Compound & Symmetry & Functional & Calculated density [g/cm^3] & Cohesive energy of the solid [eV/atom] & Fermi-level density of states [per eV per atom] \\
\hline
Ta6N2H & P-31m & r2SCAN meta-GGA & 15.50 & 7.29 & 0.621 \\